DFT results

LAK run on Zr2SeTe3 (Pm) finished: density of states within about 0.4 eV of the Fermi level = 0.190 states/eV per atom
DD-r2SCANH run on Ba3NF3 (P21/m), substitutional As on the N site (As_{N}), 1 in every 4 substituted finished: computed widest gap near the Fermi level = 3.185 eV, computed gap between filled and empty levels = 3.185 eV
SCAN run on (010) Al5P2As2Sb surface (Cm), film thickness 8.0 Å finished: ionization energy = 5.60 eV
v2-sregTM run on Ba2Bi2Se5 (P-3m1), substitutional As on the Se site (As_{Se}) (next to 3 Bi), 1 in every 20 substituted finished: net spin moment of the cell = 0.987 μB, largest spin moment on one atom = 0.271 μB
LDA run on InAl6Sb7 (R3m), neutral vacant Sb site (Va_{Sb}) (site 6 of 7), 42 atoms/cell (remark: doubtful) finished: net spin moment of the cell = 0.112 μB, largest spin moment on one atom = 0.008 μB
r2SCAN+rVV10 run on Sc3SiC (Pm-3m), substitutional Sn on the Si site (Sn_{Si}), 1 in every 7 substituted finished: density of states within about 0.4 eV of the Fermi level = 0.426 states/eV per atom
r2SCAN+rVV10 run on TaMoRh3Co3 (P-6m2), neutral antisite Mo on the Co sublattice (Mo_{Co}), 24 atoms/cell finished: density of states within about 0.4 eV of the Fermi level = 0.716 states/eV per atom, spin polarisation near the Fermi level = -22.76 %, net spin moment of the cell = 9.477 μB, largest spin moment on one atom = 1.424 μB
r2SCAN+rVV10 run on SnSb2Te4 (R-3m), substitutional Se on the Sn site (Se_{Sn}), 1 in every 4 substituted finished: lattice constant a = 4.330 Å, lattice constant c = 41.46 Å, mean distance from the doped site to its 6 nearest neighbours = 3.124 Å, change in volume per atom = -1.934 %
r2SCAN+D3(BJ) run on HfSnS3Te (Cm), neutral S vacancy (site 6 of 6), 24-atom cell, from the pure elements finished: defect formation energy = 4.80 eV
r²SCAN run on CaAg2GeF8 (Cmmm) finished: computed band gap = 2.18 eV
r²SCAN run on Sr3FeCu2O9 (P-3), neutral vacant Sr site (Va_{Sr}) (site 1 of 2), 45-atom host supercell, chemical potentials taken from the elemental phases finished: defect formation energy = 10.03 eV
r²SCAN run on CaMg4Rh (Pmma) finished: lattice constant a = 8.678 Å, lattice constant b = 4.244 Å, lattice constant c = 7.505 Å